Computed values

r²SCAN gives TiNb$_{2}$O$_{7}$ (Cm, monoclinic) a hole effective mass along b of 4.5 m₀.
r2SCAN+rVV10 predicts that K$_{3}$Tl$_{3}$MgBr$_{8}$ (R$\bar{3}$m, rhombohedral) has a m$_{h}$ (∥ ab) of 2.1 m₀ and a m$_{h}$* along c of 0.56 m₀.
r2SCAN+rVV10 gives Rb$_{4}$OI$_{2}$ (I4/mmm, tetragonal) a m$_{h}$ (∥ ab) of 1.0 m₀.
r2SCAN+rVV10 predicts that K$_{2}$PmDySe$_{4}$ (P2/m, monoclinic) has an effective hole mass parallel to a of 0.53 m₀, a hole effective mass along b of 0.53 m₀ and a m$_{h}$* (⊥ ab plane) of 2.8 m₀.
r²SCAN gives CaP$_{2}$O$_{6}$ (C2/c, monoclinic) a m$_{h}$* along c of 1.6 m₀ and a hole effective mass along b of 3.1 m₀.
r2SCAN+rVV10 predicts that K3Y3MnS8 (R-3m) has a m$_{h}$ (∥ ab) of 0.70 m₀ and a m$_{h}$* along c of 8.2 m₀.
r²SCAN gives Ag$_{3}$SbBr$_{2}$F$_{6}$ (C2/m, monoclinic) an effective mass of holes at 10° to the ab-plane normal of 1.1 m₀, a hole effective mass along b of 1.1 m₀ and a hole effective mass at 10° from the a axis of 3.0 m₀.
r²SCAN predicts that NaPr$_{2}$OsO$_{6}$ (P2$_{1}$/c, monoclinic) has a hole effective mass at 7° from the c axis of 6.2 m₀ and a valence-band hole effective mass at an angle of 7° to the reciprocal axis a* of 16 m₀.
r2SCAN+rVV10 gives KAuTe (Pmma, orthorhombic) an effective hole mass parallel to a of 0.39 m₀, a hole effective mass along b of 0.57 m₀ and a m$_{h}$* along c of 0.67 m₀.
r²SCAN predicts that Na$_{2}$RhTeO$_{6}$ (R3, rhombohedral) has a m$_{h}$ (∥ ab) of 30 m₀.
r2SCAN+rVV10 predicts that C$_{26}$H$_{30}$O$_{19}$ (C2, monoclinic) has a hole effective mass along b of 11 m₀ and an effective hole mass parallel to a of 17 m₀.
r²SCAN predicts that Hf$_{2}$Ni$_{2}$GaSb (I$\bar{4}$2d, tetragonal) has a m$_{h}$ (∥ ab) of 0.84 m₀ and a m$_{h}$* along c of 0.87 m₀.